Computed values

Task: estimate the r2SCAN result for the Si adatom on Si/W-terminated C11b WSi2(103) (ideal cut) (remark: not checked against measurements; this ideal face wouldn't be stable in equilibrium; may not be converged with the cell's size).
Answer: effective formation energy E_f,eff at T = 300 °C, referenced to the stoichiometric bulk -0.38 eV